First-principles data

an isolated pair of neutral As and Ag atoms, lowest electronic state found, classical scattering by the repulsive part of the potential, by centre-of-mass energy by scalar-relativistic CCSD(T) (remark: not checked against measurements) → momentum-transfer cross section at 100 eV 4.46 Å², momentum-transfer cross section at 300 eV 2.91 Å²
Sb-substituted GaN in the rocksalt structure (Sb cation-site fraction 4.17%), fully relaxed, single Ga<sub>46</sub>Sb<sub>2</sub>N<sub>48</sub> SQS by r2SCAN (remark: the same calculation in r2SCAN+rVV10 missed its lab check; an electronic state is unsure; a structure has almost no gap, so the k-mesh may be too coarse) → ΔE relative to wurtzite 894.7 meV per formula unit
Si(100)-(2×1) with the dangling bond of every dimer atom saturated by one H, Cl atom (in Cl2HMoO; bonded to Mo; one of 2 alike) of reacted MoO2Cl2 (split into Cl2HMoO (with H from the slab, on Si) and O (on Si)), coverage 0.85 × 10¹⁴ cm⁻² by HSE06 ΔSCF on r2SCAN+rVV10 geometries (remark: its lab check passed, but had no case like this; other products may be lower; less sure, as electrons probably drifted into a level that the hole pulls down) → Cl 2p3/2 binding energy (referenced to the vacuum level of the adsorbate-free surface, calibrated to one measured line) 203.78 eV
O vacancy close to the GaN(0001)/Al<sub>2</sub>O<sub>3</sub> interface, Al<sub>2</sub>O<sub>3</sub>/GaN interface #1 (Ga-polar, (0001)), 4.8 Å on the amorphous Al<sub>2</sub>O<sub>3</sub> side, bonded to 3 Al by HISS (remark: one site in one model; a metastable level in HSE06; not converged with the cell's size; the same calculation in HSE06 missed its lab check) → Fermi level position above the GaN VBM where the stable charge state changes between +1 and 0 2.04 eV